First-principles data

Crystal & System & Functional & Remark & ¹⁷O hyperfine coupling (Axx + Ayy + Azz)/3 [MHz] & Electron–nuclear dipolar coupling constant T for ¹⁷O (A∥ = A_iso + 2T) [MHz] & ¹⁷O quadrupole coupling constant [MHz] & EFG asymmetry (Vxx − Vyy)/Vzz & Spin density integrated over the atom's Voronoi cell [electrons] & Integrated s spin density inside the atomic PAW sphere [electrons] \\
\hline
α-quartz silica & Pt in an interstitial position, charge -1, spin 1/2, about C1 symmetry, nucleus: O with 2 Si at 1.60 to 1.63 Å, 3.17 Å from the atom with the most spin & DFT-HSE06 & this charge is never the stable one & -13.6 & -2.15 & -5.60 & 0.21 & 0.020 & 0.002 \\